{"compound": "zinc(II) oxide", "system": "point defect La_Zn, q = +1, without phonon-carrier scattering, orientational average", "method": "PBEsol (partly with r2SCAN force constants) + T-matrix and Boltzmann transport", "remark": "the same calculation in r2SCAN missed its lab check on dopants that give free carriers; the defect's scattering is probably a little low", "κ_ph (T = 300 K, n_def = 1 × 10¹⁷ cm⁻³) [W/mK]": 46.3, "300 K lattice thermal conductivity at a defect density of 1E18 cm-3 [W/mK]": 45.2, "phonon contribution to the thermal conductivity at 300 K with 1 × 10¹⁹ defects per cm³ [W/mK]": 39.3, "300 K lattice thermal conductivity at a defect density of 1E20 cm-3 [W/mK]": 25.3, "κ_ph (T = 300 K, n_def = 1 × 10²¹ cm⁻³) [W/mK]": 9.64}
{"compound": "3C-carborundum", "system": "point defect Ru_Si, electrically neutral", "method": "HSE06 (partly with r2SCAN force constants) + T-matrix and Boltzmann transport", "remark": "the same calculation in r2SCAN missed its lab check; may not be converged in the phonon mesh; from a small supercell, whose images affect the defect strongly", "κ_ph (T = 300 K, n_def = 1 × 10¹⁷ cm⁻³) [W/mK]": 536, "300 K lattice thermal conductivity at a defect density of 1E18 cm-3 [W/mK]": 506, "phonon contribution to the thermal conductivity at 300 K with 1 × 10¹⁹ defects per cm³ [W/mK]": 408, "300 K lattice thermal conductivity at a defect density of 1E20 cm-3 [W/mK]": 227}
{"compound": "wurtzite AlN", "space_group": "P63mc", "system": "Zn on Al's site, charge -1, no free-carrier scattering, 1e20 defects/cm³, averaged over directions", "method": "r2SCAN + T-matrix and Boltzmann transport", "remark": "this method missed its lab check on dopants that give free carriers; the defect's scattering is probably a little low", "lattice thermal conductivity at 300 K with a boundary scattering length of 20 nm [W/mK]": 29.1, "lattice thermal conductivity at 300 K with a boundary scattering length of 100 nm [W/mK]": 61.0, "lattice thermal conductivity at 300 K with a boundary scattering length of 1000 nm [W/mK]": 102}
{"compound": "zinc-blende InAs", "space_group": "F-43m", "system": "Al on In's site, neutral", "method": "HSE06 (partly with r2SCAN force constants) + T-matrix and Boltzmann transport", "remark": "the same calculation in r2SCAN missed its lab check", "κ_ph (T = 300 K, n_def = 1 × 10¹⁷ cm⁻³) [W/mK]": 27.2, "300 K lattice thermal conductivity at a defect density of 1E18 cm-3 [W/mK]": 27.2, "phonon contribution to the thermal conductivity at 300 K with 1 × 10¹⁹ defects per cm³ [W/mK]": 26.3, "300 K lattice thermal conductivity at a defect density of 1E20 cm-3 [W/mK]": 20.9, "κ_ph (T = 300 K, n_def = 1 × 10²¹ cm⁻³) [W/mK]": 10.1}
{"compound": "BN", "space_group": "F-43m", "system": "interstitial O, charge +1, 1 unpaired electron, no free-carrier scattering, 1e20 defects/cm³", "method": "PBEsol (partly with r2SCAN force constants) + T-matrix and Boltzmann transport", "remark": "the same calculation in r2SCAN missed its lab check on dopants that give free carriers; the defect's scattering is probably a little low; leaves out scattering by the defect's spin or reorientation; from a small supercell, whose images affect the defect strongly", "phonon thermal conductivity at 300 K including only the defect's force-constant perturbation and not its mass [W/mK]": 512}
{"compound": "IGZO", "space_group": "No. 160", "system": "point defect As_Ga, direction-averaged, ordered cell, neutral charge state, n_def = 1×10^20 cm^-3", "method": "PBEsol (partly with r2SCAN force constants) + T-matrix and Boltzmann transport", "remark": "the same calculation in r2SCAN missed its lab check; the real, disordered material conducts heat much less well", "lattice thermal conductivity at 300 K with a boundary scattering length of 20 nm [W/mK]": 4.55, "lattice thermal conductivity at 300 K with a boundary scattering length of 100 nm [W/mK]": 7.27, "lattice thermal conductivity at 300 K with a boundary scattering length of 1000 nm [W/mK]": 11.8}
{"compound": "carbon", "space_group": "No. 227", "system": "point defect F_C, q = +1, no scattering by free electrons or holes", "method": "PBEsol (partly with r2SCAN force constants) + T-matrix and Boltzmann transport", "remark": "the same calculation in r2SCAN missed its lab check on dopants that give free carriers; from a small supercell, whose images affect the defect strongly", "κ_ph (T = 300 K, n_def = 1 × 10¹⁷ cm⁻³) [W/mK]": 2300, "300 K lattice thermal conductivity at a defect density of 1E18 cm-3 [W/mK]": 2190, "phonon contribution to the thermal conductivity at 300 K with 1 × 10¹⁹ defects per cm³ [W/mK]": 1640, "300 K lattice thermal conductivity at a defect density of 1E20 cm-3 [W/mK]": 676}
{"compound": "α-aluminium oxide", "system": "point defect Be_Al, q = -1, Be relaxed off-site, no electron–phonon scattering, defect density 1e20 cm⁻³, isotropic average", "method": "r2SCAN + T-matrix and Boltzmann transport", "remark": "this method missed its lab check on dopants that give free carriers; the defect's scattering is probably a little low", "κ_L (300 K, defect IFC perturbation only) [W/mK]": 34.2}
{"compound": "monoclinic hafnium dioxide", "system": "point defect Li_i, defect charge +1, conc. 1E20 cm-3, w/o free-carrier scattering, directional avg.", "method": "PBEsol (partly with r2SCAN force constants) + T-matrix and Boltzmann transport", "remark": "the same calculation in r2SCAN missed its lab check on dopants that give free carriers; the defect's scattering is probably a little low; the host's anharmonic force constants fit less well than usual", "lattice thermal conductivity at 300 K with a boundary scattering length of 20 nm [W/mK]": 4.97, "lattice thermal conductivity at 300 K with a boundary scattering length of 100 nm [W/mK]": 7.71, "lattice thermal conductivity at 300 K with a boundary scattering length of 1000 nm [W/mK]": 10.7}
{"compound": "aluminium arsenide", "system": "point defect B_Al, electrically neutral", "method": "PBEsol (partly with r2SCAN force constants) + T-matrix and Boltzmann transport", "remark": "the same calculation in r2SCAN missed its lab check", "κ_ph (T = 300 K, n_def = 1 × 10¹⁷ cm⁻³) [W/mK]": 70.5, "300 K lattice thermal conductivity at a defect density of 1E18 cm-3 [W/mK]": 69.9, "phonon contribution to the thermal conductivity at 300 K with 1 × 10¹⁹ defects per cm³ [W/mK]": 65.0, "300 K lattice thermal conductivity at a defect density of 1E20 cm-3 [W/mK]": 44.8, "κ_ph (T = 300 K, n_def = 1 × 10²¹ cm⁻³) [W/mK]": 20.3}
{"compound": "alpha-gallia", "system": "point defect Ge_Ga, q = +1, without phonon-carrier scattering, orientational average", "method": "HSE06 (partly with r2SCAN force constants) + T-matrix and Boltzmann transport", "remark": "the same calculation in r2SCAN missed its lab check on dopants that give free carriers; the defect's scattering is probably a little low", "κ_ph (T = 300 K, n_def = 1 × 10¹⁷ cm⁻³) [W/mK]": 14.7, "300 K lattice thermal conductivity at a defect density of 1E18 cm-3 [W/mK]": 14.7, "phonon contribution to the thermal conductivity at 300 K with 1 × 10¹⁹ defects per cm³ [W/mK]": 14.7, "300 K lattice thermal conductivity at a defect density of 1E20 cm-3 [W/mK]": 14.4, "κ_ph (T = 300 K, n_def = 1 × 10²¹ cm⁻³) [W/mK]": 12.8}
{"compound": "cubic boron monoarsenide", "space_group": "No. 216", "system": "point defect Mo_B, 1 × 10^20 defects per cm^3, each with charge +1 and 2 unpaired electrons, no phonon scattering by free carriers", "method": "r2SCAN + T-matrix and Boltzmann transport", "remark": "this method missed its lab check on dopants that give free carriers; leaves out scattering by the defect's spin or reorientation", "κ_lat at 300 K with the defects modeled as pure mass disorder [W/mK]": 171, "κ_L (300 K, defect IFC perturbation only) [W/mK]": 130}
{"compound": "bixbyite indium sesquioxide", "space_group": "No. 206", "system": "point defect Au_In, In site with S6 symmetry, charge state +2, free-carrier scattering neglected, defect concentration 1 × 10²⁰ cm⁻³", "method": "r2SCAN + T-matrix and Boltzmann transport", "remark": "this method missed its lab check on dopants that give free carriers", "κ_lat at 300 K with the defects modeled as pure mass disorder [W/mK]": 12.4}
{"compound": "zinc-blende GaP", "space_group": "F-43m", "system": "S on P's site, charge +1, no free-carrier scattering, 1e20 defects/cm³", "method": "PBEsol (partly with r2SCAN force constants) + T-matrix and Boltzmann transport", "remark": "the same calculation in r2SCAN missed its lab check on dopants that give free carriers; the defect's scattering is probably a little low", "κ_L (300 K, defect IFC perturbation only) [W/mK]": 76.9}
{"compound": "argutite (germanium oxide)", "system": "directionally averaged", "method": "HSE06 (partly with r2SCAN force constants) + Boltzmann transport (3- and 4-phonon scattering)", "remark": "not checked against measurements", "phonon thermal conductivity of the isotopically pure crystal at 300 K [W/mK]": 55.6}
{"compound": "magnesia", "system": "point defect C_i, charge q = 0, 2S = 2, n_def = 1×10²⁰ cm⁻³", "method": "PBEsol (partly with r2SCAN force constants) + T-matrix and Boltzmann transport", "remark": "the same calculation in r2SCAN missed its lab check; leaves out scattering by the defect's spin or reorientation", "lattice thermal conductivity at 300 K with a boundary scattering length of 20 nm [W/mK]": 15.5, "lattice thermal conductivity at 300 K with a boundary scattering length of 100 nm [W/mK]": 23.4, "lattice thermal conductivity at 300 K with a boundary scattering length of 1000 nm [W/mK]": 31.0}
{"compound": "zinc-blende boron monophosphide", "space_group": "No. 216", "system": "point defect Zr_B, off-centre Zr configuration with q = +1, phonon–electron scattering omitted", "method": "r2SCAN + T-matrix and Boltzmann transport", "remark": "this method missed its lab check on dopants that give free carriers", "κ_ph (T = 300 K, n_def = 1 × 10¹⁷ cm⁻³) [W/mK]": 465, "300 K lattice thermal conductivity at a defect density of 1E18 cm-3 [W/mK]": 422, "phonon contribution to the thermal conductivity at 300 K with 1 × 10¹⁹ defects per cm³ [W/mK]": 291, "300 K lattice thermal conductivity at a defect density of 1E20 cm-3 [W/mK]": 121}
{"compound": "gallium(III) nitride", "system": "point defect Mo_Ga, charge state +1, 2 unpaired electrons, free-carrier scattering neglected, defect concentration 1 × 10²⁰ cm⁻³, directionally averaged", "method": "HSE06 (partly with r2SCAN force constants) + T-matrix and Boltzmann transport", "remark": "the same calculation in r2SCAN missed its lab check on dopants that give free carriers; the defect's scattering is probably a little low; leaves out scattering by the defect's spin or reorientation; from a small supercell, whose images affect the defect strongly", "κ_L (300 K, defect IFC perturbation only) [W/mK]": 164}
{"compound": "zinc-blende GaAs", "space_group": "F-43m", "system": "F on As's site, neutral, F relaxed off the site, like an interstitial beside a vacancy, 1e20 defects/cm³", "method": "HSE06 (partly with r2SCAN force constants) + T-matrix and Boltzmann transport", "remark": "the same calculation in r2SCAN missed its lab check", "lattice thermal conductivity at 300 K with a boundary scattering length of 20 nm [W/mK]": 4.99, "lattice thermal conductivity at 300 K with a boundary scattering length of 100 nm [W/mK]": 8.61, "lattice thermal conductivity at 300 K with a boundary scattering length of 1000 nm [W/mK]": 13.7}
{"compound": "β-trisilicon tetranitride", "space_group": "No. 176", "system": "point defect H_i, q = -1, without phonon-carrier scattering, orientational average", "method": "PBEsol (partly with r2SCAN force constants) + T-matrix and Boltzmann transport", "remark": "the same calculation in r2SCAN missed its lab check on dopants that give free carriers; the defect's scattering is probably a little low; this method makes the pure crystal's conductivity far too high", "κ_ph (T = 300 K, n_def = 1 × 10¹⁷ cm⁻³) [W/mK]": 163, "300 K lattice thermal conductivity at a defect density of 1E18 cm-3 [W/mK]": 162, "phonon contribution to the thermal conductivity at 300 K with 1 × 10¹⁹ defects per cm³ [W/mK]": 154, "300 K lattice thermal conductivity at a defect density of 1E20 cm-3 [W/mK]": 112, "κ_ph (T = 300 K, n_def = 1 × 10²¹ cm⁻³) [W/mK]": 50.1}
{"compound": "indium(III) phosphide", "system": "point defect F_P, neutral, off-site F, vacancy–interstitial-like, defect concentration 1×10²⁰ cm⁻³", "method": "r2SCAN + T-matrix and Boltzmann transport", "remark": "this method missed its lab check; rough, as an atom is too loosely held to be harmonic", "κ_lat at 300 K with the defects modeled as pure mass disorder [W/mK]": 62.6, "κ_L (300 K, defect IFC perturbation only) [W/mK]": 14.6}
{"compound": "elemental silicon", "system": "point defect K_i, charge +1, defect conc. 1E20 cm-3, w/o free-carrier scattering", "method": "PBEsol (partly with r2SCAN force constants) + T-matrix and Boltzmann transport", "remark": "the same calculation in r2SCAN missed its lab check on dopants that give free carriers", "lattice thermal conductivity at 300 K with a boundary scattering length of 20 nm [W/mK]": 10.5, "lattice thermal conductivity at 300 K with a boundary scattering length of 100 nm [W/mK]": 19.2, "lattice thermal conductivity at 300 K with a boundary scattering length of 1000 nm [W/mK]": 34.8}